Calculated properties

r²SCAN gives CaY$_3$CuAu$_3$Si$_4$ [#194] a magnetic moment of 0.00 μB per atom. r²SCAN gives TaW2Co2NiB3 [Pnma] a shear modulus of 203 GPa and an E-modulus of 507 GPa. r²SCAN+rVV10, at 300 K with vibrations predicts that Nb$_3$SeS$_3$ [#176] has a mean atomic volume at T = 300 K (r²SCAN, lattice vibrations included) of 20.46 Å^3/atom. DD-r²SCANH with spin-orbit coupling gives Mg$_{11}$InSe$_4$S$_8$ [#1] a calculated band gap E$_g$ of 2.02 eV. r²SCAN gives NiAg$_6$Au$_{17}$ [#189] a calculated band gap E$_g$ of 0.00 eV. r²SCAN predicts that HfPt$_5$Al$_2$ [#139] has a bulk modulus K of 230 GPa. r²SCAN+rVV10 predicts that Sr$_2$BiTaO$_6$ [#14] has a magnetic moment of 0.00 μB per atom. r²SCAN gives Na8Mg9Al6SiP16 [P1] an enthalpy of formation of -0.76 eV/atom. HSE06 gives SrGa$_4$O$_7$ [#176] a calculated minimum direct band gap of 4.87 eV. r²SCAN+rVV10 gives RbMoO$_3$ [#221] an enthalpy of formation of -2.20 eV/atom. r²SCAN gives the (011) surface of La2Pd3Hg5 [Ibam] a surface energy of 0.78 J/m². r²SCAN gives Hf$_{15}$Re$_9$Ir$_8$ [#216] a magnetic moment of 0.04 μB per atom.